{"formula": "InCr3O4Cl4", "case": "sheet, -1.5% biaxial strain in its plane", "xc": "PBEsol", "remark": "doubtful", "ionization energy [eV]": 5.30}
{"formula": "SnSiO4", "sg": "C2", "xc": "PBE", "lattice constant a [Å]": 5.320, "lattice constant b [Å]": 9.429, "lattice constant c [Å]": 9.003, "density [g/cm³]": 3.101, "mean distance to the nearest neighbour [Å]": 1.708, "β of the conventional cell [°]": 90.90}
{"formula": "titanium nickel silicide TiNiSi2", "sg": "P4/mmm, No. 123", "xc": "MACE-MPA-0 (machine-learned potential)", "remark": "without LO-TO splitting", "top optical phonon [cm-1]": 339}
{"formula": "hafnium zirconium titanium oxide HfZr2TiO8", "sg": "P-42m, No. 111", "case": "at 10 GPa", "xc": "PET-OMAD-S (machine-learned potential)", "volume [Å³/atom]": 10.2}
{"formula": "Sb2TeSe", "sg": "P3m1", "xc": "rev-vdW-DF2", "volume [Å³/atom]": 30.0}
{"formula": "CsCl-type CoGa", "case": "-3% biaxial strain in the (001) plane", "xc": "r2SCAN", "remark": "doubtful: differences from other cells or methods may come from unequal k-meshes, smearings or other settings; without LO-TO splitting", "top optical phonon [cm-1]": 258}
{"formula": "zinc-blende Sn0.5Ge0.5", "xc": "GFN1-xTB (tight binding)", "volume [Å³/atom]": 28.3}
{"formula": "bismuth telluride Bi2Te", "sg": "P-3m1, No. 164", "case": "on the lattice of Bi2Se", "xc": "PBE+D3(BJ)", "density of states within about 0.4 eV of the Fermi level [states/eV per atom]": 0.450}